Formula & Space group & Method & Calculated minimum direct band gap [eV] \\
\hline
Cu2CdGeTeS3 & Cm & DFT-HSE06 & 1.25 \\
SrV$_4$O$_9$ & P4/n, #85 & DFT-r2SCAN & 1.74 \\